Simulation summary

BEEF-vdW on rescaled rev-vdW-DF2 geometries run on diffusion of subsurface O toward the Sc-terminated ScSi(010) surface, c < a < b axes, O loading 1.7 atoms/nm², from the preferred subsurface site (depth 0–2.15 Å) out to the preferred surface site (remark: not checked against measurements; run without spin, though it may be magnetic) finished: overall ΔE‡ (no ZPE correction) = 1.34 eV
RPBE//r²SCAN+rVV10 run on hydroxylated monoclinic-phase HfO2(-111) slab with 2.3 on-top OH, 2.3 bridging OH and 2.3 H2O per nm², reaction O-H* + ZrCp(NMe2)3 → O-Zr(C5H5)(NMe2)2* + HNMe2 (first ligand exchange), slab model with a 1.31 nm² lateral cell (remark: r2SCAN+rVV10 missed its lab check on barriers; includes a rearrangement after desorption) finished: overall reaction barrier, maximum energy rise from any state to a subsequent state, including product desorption = 0.98 eV
r²SCAN+rVV10 on rescaled rev-vdW-DF2 geometries run on C migration toward the interior of TiSi at its Si/Ti-terminated (210) facet, axes b < c < a, 1.0 C atoms/nm², from its most stable site up to 2.15 Å deep to that 2.15 to 4.3 Å deep (remark: not checked against measurements; a host atom moved far off its site) finished: overall ΔE‡ (no ZPE correction) = 1.86 eV